Simulation summary

Crystal  Symmetry  System  Method  Remark  Result
Sb₂Se₃  -  2D sheet  PBE  -  calculated band-gap energy 0.76 eV
Na₂Li₂TeSe₃  P3m1  -  PET-MAD-S 1.6 (machine-learned potential)  -  volume per atom 23.7 A^3/atom
MoS₃  -  2D sheet, -0.75% uniaxial strain along the shortest lattice vector  PBE  doubtful: the cell may not be fully relaxed  lattice parameter b 6.675 Å; thickness t measured between outermost atomic centres 7.053 Å; in-plane strain perpendicular to the loading direction 0.018 %
CaLa₂Cu₂O₆  I4/mmm  -  PBEsol  -  D(E) averaged from about 0.4 eV below to about 0.4 eV above E_F 0.150 states/eV per atom